reaction Ru(EtCp)(dmpd)* → Ru(CH3C(CH)CHC(CH2)CH3)(EtCp)* + H* on Ru(0001) precovered with 0.6 dmpd per nm², 1.59 nm² cell, dmpd: 2,4-dimethylpentadienyl; r²SCAN+rVV10//rev-vdW-DF2 (remark: the same calculation in rev-vdW-DF2 missed its lab check on clean surfaces' barriers; it binds differently on the clean surface); energy of the transition state less that on the clean surface, both relative to the gas 0.33 eV
the reaction O2* → 2 O* on Rh(111) precovered with 1.9 (EtCp) per nm², 1.57 nm² cell; optB88-vdW//rev-vdW-DF2 (remark: the same calculation in rev-vdW-DF2 missed its lab check on clean surfaces' barriers; the clean surface's value is doubtful; the clean surface's cell may differ in width); energy of the transition state less that on the clean surface, both relative to the gas -0.32 eV
MoBr₄(a) → MoBr₃(a) + Br(a) on the Mo(110) surface with a preadsorbed nitrogen density of 8.0 atoms/nm², A = 1.12 nm²; optB88-vdW//rev-vdW-DF2 (remark: the same calculation in rev-vdW-DF2 missed its lab check on clean surfaces' barriers; the saddle has no imaginary mode on a rigid slab; the layer rearranges into a higher form than its reference, and a lower one may exist; the clean surface's value is doubtful); energy of the transition state less that on the clean surface, both relative to the gas 3.34 eV